Simulation summary

formula & symmetry & system & functional & calculated minimum direct energy gap [eV] \\
\hline
triclinic S3 Se1 Sn2 & P$\bar{1}$, triclinic & -2.4% biaxial strain in the (001) plane & mBJ & 1.435 \\